{"formula": "wurtzite AlN", "sg": "P6₃mc, No. 186", "case": "H interstitial defect next to a missing N atom, charge 0, atom: Al with 1 H at 1.64 Å and 3 N at 1.89 to 1.91 Å, 1.6 Å from the defect", "xc": "r²SCAN", "ground-state partial charge on aluminum from Bader analysis [e]": 2.31, "change in Al Bader charge relative to the perfect crystal [e]": -0.09}
{"formula": "single Rh adatom at an Bi-substituted A-type step of Rh(111), with every second edge atom replaced by Bi", "xc": "RPBE", "remark": "the adatom is metastable, as it's lower once it enters or rearranges the surface; the added element's arrangement is assumed", "energy at the lower step edge relative to the terrace [eV]": -0.810}